{"formula": "sulvanite-type copper tantalum sulfide", "case": "(1 0 0) surface plane", "xc": "r²SCAN", "ionization potential [eV]": 4.77}
{"formula": "barium tantalum selenide BaTa2Se4", "sg": "Pbcm, orthorhombic", "case": "(1 1 0) surface plane", "xc": "r²SCAN", "ionization potential [eV]": 3.57}